First-principles data

r2SCAN+rVV10 predicts that one Br atom on free-standing 1H-MoS₂ monolayer containing one O_S substitution in the upper S sublayer (at the penetration transition state) (remark: bonds of the sheet break open; new bonds form within the sheet) has a vertical height above the monolayer's mid-plane of -0.46 angstrom, a Br Bader charge of -0.28 e, a site-projected magnetic moment of Br inside its PAW sphere of 0.15 μ_B, a minimum Br(guest)–Mo(sheet) distance of 2.41 angstrom, a largest sheet-atom displacement of 1.43 angstrom and an energy penalty for distortion of the host sheet of 8.52 eV.
r2SCAN+rVV10 predicts that single Cs atom on bicrystalline freestanding monolayer h-BN, 21.8° tilt boundary, 5-7 ring structure with N-N bonds (transition state for permeation through the layer) has a h above the central plane of the sheet of -0.08 angstrom, a Bader charge on the Cs atom of 0.82 e, a Hirshfeld-partitioned spin magnetization on Cs of 0.08 μ_B, a total magnetisation of 1 μ_B, a minimum Cs–B distance of 2.21 angstrom and a minimum Cs–N distance of 2.38 angstrom.
r2SCAN+rVV10 predicts that individual Sr atom on a free-standing 1H-WS₂ membrane with a defect cut from its upper face by removing one W and three S atoms bonded to it (adatom binding site reached from the lower side) (remark: this method missed its lab check) has a h above the central plane of the sheet of -2.91 angstrom.
r2SCAN+rVV10 gives an Cr adatom on a free-standing 1H-MoS₂ monolayer with a single top-side S vacancy, biaxially stretched by 4% (deposited from above, final relaxed position) (remark: this method missed its lab check) a h above the central plane of the sheet of 1.96 angstrom.